Computed values

* dissociation of adsorbed HCO into CH* and O* on Al-terminated θ-CuAl₂(001): r²SCAN+rVV10//rev-vdW-DF2 (remark: not checked against measurements) reaction energy (each species adsorbed separately) -2.12 eV
* reaction SiHN(C(CH3)(NCH(CH3)2))(CH(CH3)2)* → iPr-amd* + SiH* on Ni/Si-terminated NiSi(010) (axes b < a < c), iPr-amd: N,N'-diisopropylacetamidinate: r²SCAN+rVV10//rev-vdW-DF2 (remark: not checked against measurements) reaction energy (each species adsorbed separately) -0.81 eV
* amorphous Si3N4 with 4.3 NH2 and 4.3 NH per nm², carrying the product of Ru(dmbd)(CO)3 → Ru(dmbd)(CO)2* + CO, reaction Ru(dmbd)(CO)2* + H2 → RuH(CO)2(dmbd·H)*, surface cell area 1.16 nm²: r²SCAN+rVV10 (remark: not checked against measurements; its edge-sharing tetrahedra may be unusually reactive; one patch of a glass that a learned potential made; the slab has a lower form) reaction energy (from the separated reactants to the adsorbed products) 0.07 eV
* H transfer from EtCp* to the Ru(0001) surface to form cyclo[C(CHCH₃)CHCHCHCH]* and H*: optB88-vdW//rev-vdW-DF2 (remark: not checked against measurements) reaction energy (each species adsorbed separately) -0.57 eV
* amorphous Al2SiO5, reaction Si-O + H2O → Si-OH + H-O of one molecule with one Si-O bond, at one 1.66 Å bond picked as typical, with the attacked Si bonded to 4 O, and the leaving O to 1 Si and 2 Al at angles of 106° and 116° to the bond: r²SCAN+rVV10 (remark: this method missed its lab check on reaction energies; a learned potential made the glass; other bonds change too; the search is unsure in glasses with a metal; the attacked bond doesn't fully break) reaction energy (from the free gas and the empty glass, negative if favourable) 0.86 eV
* PFO* → PF* + O* on Mo(110): r²SCAN+rVV10//rev-vdW-DF2 (remark: not checked against measurements) reaction energy (each species adsorbed separately) -1.55 eV
* reaction Ir(C2H4)2(acac)* → Ir(CH3C(O)CC(CH3)O)(C2H4)2* + H* on Ir(211), acac: acetylacetonate: optB88-vdW//rev-vdW-DF2 (remark: this method puts whole depositions too far uphill) reaction energy (each species adsorbed separately) -1.49 eV
* NO* → N* + O* on Ni-terminated δ-Ni₂Si(100) (b < a < c setting): RPBE//rev-vdW-DF2 (remark: not checked against measurements) reaction energy (each species adsorbed separately) -0.91 eV
* decomposition of adsorbed CH₃N(CH)NH₂ to adsorbed CH₃NCH and adsorbed NH₂ on the Rh(111) surface: r²SCAN+rVV10//rev-vdW-DF2 (remark: not checked against measurements; the slab's lower magnetic state isn't used) reaction energy (each species adsorbed separately) -1.42 eV
* α-cristobalite SiO₂(101) with a single-silanol surface concentration of 4.9 × 10¹⁴ cm⁻², reaction O-SiH2(NEt2)* + NH2 → O-SiH2(NEtCHMe)* + NH3 (hydrogen abstraction by a radical; following O-H* + SiH2(NEt2)2 → O-SiH2(NEt2)* + HNEt2; the grafted Si is bonded to one O of the surface), cell area 1.63 nm²: HSE06-D3(BJ)//r²SCAN+rVV10 with a ωB97M-V cluster correction (remark: not checked against measurements) reaction energy (from the separated reactants to the separated products) -0.66 eV, reaction energy (from the separated reactants to the adsorbed products, before desorption) -0.80 eV, desorption energy of the gaseous product 0.14 eV
* Si(100)-(2×1), with one H on each dimer atom, reaction RuO4 → RuO3* + O* (with further changes of bonds, opening one of the surface's Si-Si bonds, with one of its O inserted into a bond of the surface), 1.18 nm² cell: optB88-vdW//r²SCAN+rVV10 (remark: not checked against measurements; other bonds change too; the path was followed in a higher electronic state) reaction energy (from the separated reactants to the adsorbed products) -3.90 eV
* Si₀.₅Ge₀.₅(100)-2×1 with one F saturating the dangling bond of each dimer atom, etch step H(g) → H (on the site's neighbour Si), with the surface's Ge-Si parted (the first reaction of H• near the Si-Si back bond of (*GeF)(*Si)2SiF), at a site with one Si that starts bonded to Si at 2.35, Ge at 2.40, Ge at 2.40 and Ge at 2.40 Å, 1.22 nm² cell: HSE06-D3(BJ)//r²SCAN+rVV10 (remark: not checked against measurements; one random arrangement of the alloy) reaction energy (from the separated reactants to the product) -1.10 eV
* Nb(110) with 0.8 Br per nm² on its terrace, etch step *NbBr3 + *Br → NbBr4(g) (the Nb is an adatom, and takes Br from the terrace), 1.23 nm² cell: rev-vdW-DF2//r²SCAN+rVV10 (remark: not checked against measurements; the open-shell product is less sure) reaction energy (to the separated products) 6.28 eV, desorption energy of the gaseous product 6.00 eV, desorption energy of the gaseous product (from its lowest adsorbed form found) 6.07 eV
* Ge(100)-(2×1) with H-Ge-Ge-H surface dimers (one H per dimer atom), reaction Ge2H6 → GeH3* + GeH3*, surface cell area 1.28 nm²: HSE06-D3(BJ)//r²SCAN+rVV10 (remark: not checked against measurements) reaction energy (from the separated reactants to the adsorbed products) -0.48 eV
* reaction Ti(CH3CH(CH3)O)4* → Ti(CH3CH(CH3)O)3(CH3C(CH3)O)* + H* on Si-terminated C49-TiSi2(021) (axes a < c < b): optB88-vdW//rev-vdW-DF2 (remark: this method puts whole depositions too far uphill) reaction energy (each species adsorbed separately) -0.36 eV
* fluorinated monoclinic ZrO2(001), with 7.5 bridging F per nm², etch step *ZrF2 + HF(g) → *ZrF2-F + H (on 1 O) (HF splitting its H-F bond), 1.07 nm² supercell: RPBE//r²SCAN+rVV10 (remark: not checked against measurements) reaction energy (from the separated reactants to the product) -0.86 eV